Ti7V [P-6m2, #187] by MEAM (force field) -> cell volume per atom 17.1 Å^3/atom